Calculated properties

Mo (bcc) grain boundary (Σ3, twist, (110) plane) with C solute, solute concentration at the boundary of 1 atom/0.84 nm²
functional: r2SCAN
remark: only its sign was checked against measurements
change in ideal work of separation per segregant atom, Rice-Wang thermodynamic model, segregant at its most favourable site on either fracture surface (negative if embrittling): -0.43 eV
ΔW$_{sep}$ (solute at its lowest-energy fracture-surface site): -0.08 J/m²

N at the coincidence interface of Mo(110) with N-terminated TiN(111), one solute atom per 0.98 nm², matched at 14:13 surface cells, rotated by 0.8°, TiN strained by 0.2% and -2.7%
functional: RPBE
remark: the same calculation in r2SCAN missed its lab check; an idealized interface, with no sites tried inside the TiN; the fracture surfaces are metastable
Δ(2γ_int) per solute atom in the Rice-Wang model, solute on the TiN fracture surface (negative = embrittling): 0.75 eV

interstitial O at the coincidence interface of B20 CoSi(001) with TiN(001), 0.77 nm² of interface per solute atom, surface cell ratio 4:9, relative rotation 0°, residual TiN strain -2.4% / -2.4%
functional: r2SCAN
remark: this method missed its lab check; an idealized interface, with no sites tried inside the TiN; may not be fully relaxed; the host has moments that may be an artifact; the interface was relaxed in a higher electronic state
Δ(2γ_int) per solute atom in the Rice-Wang model, solute on the CoSi fracture surface (negative = embrittling): -0.57 eV
change in work of separation per unit area, solute on the CoSi fracture surface: -0.12 J/m²

S in place of Si at the Σ3 (112)[1$\bar{1}$0] symmetric tilt boundary of CaF2-structure CoSi$_2$, solute concentration at the boundary of 1 atom/1.04 nm²
functional: r2SCAN
remark: not checked against measurements; may not be fully relaxed; the fracture surfaces are metastable
change in ideal work of separation per segregant atom, Rice-Wang thermodynamic model, segregant at its most favourable site on either fracture surface (negative if embrittling): -1.77 eV
ΔW$_{sep}$ (solute at its lowest-energy fracture-surface site): -0.27 J/m²
surface binding energy of the solute with respect to a substitutional site in bulk CoSi$_2$, most stable site on either fracture surface, negative for binding: -1.99 eV

interstitial H at the metastable form of the Σ5 (310)[001] symmetric tilt grain boundary in θ-CuAl2, solute concentration at the boundary of 1 atom/0.91 nm²
functional: r2SCAN
remark: not checked against measurements; a lower structure may exist
change in Griffith work of interfacial separation per solute atom (Rice-Wang, negative if embrittling), solute kept at the site where cleavage finds it: -0.04 eV
change in the Griffith work of interfacial separation due to the solute (solute left at the site where cleavage finds it): -0.01 J/m²
free-surface segregation energy of an interstitial solute in bulk CuAl$_2$, solute at its post-cleavage position without relocation (negative if favourable): -0.31 eV

substitutional P on the Ir site at the Σ3 (111)[1$\bar{1}$0] symmetric tilt grain boundary of CsCl-type IrAl, solute concentration at the boundary of 1 atom/0.62 nm²
functional: r2SCAN
remark: not checked against measurements; the fracture surfaces are metastable
change in ideal work of separation per segregant atom, Rice-Wang thermodynamic model, segregant at its most favourable site on either fracture surface (negative if embrittling): -2.76 eV
ΔW$_{sep}$ (solute at its lowest-energy fracture-surface site): -0.71 J/m²
surface binding energy of the solute with respect to a substitutional site in bulk IrAl, most stable site on either fracture surface, negative for binding: -4.78 eV

H at the coincidence interface of Ir(111) with N-terminated WC-type TaN(0001), one solute atom per 1.02 nm², matched at 16:13 surface cells, rotated by 13.9°, TaN strained by 2.7% and 2.7%
functional: PBEsol
remark: the same calculation in r2SCAN missed its lab check; an idealized interface, with no sites tried inside the TaN; the fracture surfaces are metastable
ΔW$_{sep}$ per solute atom (Rice-Wang), solute on the Ir fracture surface, negative for embrittlement: -0.59 eV

In solute at the Σ13 (320)/[001] symmetrical tilt grain boundary of fcc Cu, solute concentration at the boundary of 1 atom/0.69 nm²
functional: RPBE
remark: only its sign in r2SCAN was checked against measurements
change in ideal work of separation per segregant atom, Rice-Wang thermodynamic model, segregant at its most favourable site on either fracture surface (negative if embrittling): -0.30 eV